Calculated properties

LAK on r²SCAN geometries predicts that an O atom (bonded to 1 In, 1 Ga and 1 Zn; 2.87 Å from the defect) at an O vacancy holding one H (charge +1; as H on metal; the missing O was bonded to 1 In, 1 Ga and 2 Zn; nearest metals Zn at 1.8 Å, In at 2.2 Å, Zn at 2.3 Å, Zn at 3.0 Å and Ga at 3.1 Å) in melt-quenched amorphous InGaZnO4 (quench rate 3 K/ps) (remark: such values missed their lab check; a learned potential made the glass) has a ¹⁷O C_Q of 4.50 MHz.